Calculated properties

ordered Ga0.5Al0.5Sb in Cm, monoclinic was studied in PBE, where its smallest interatomic separation equals 2.810 angstrom.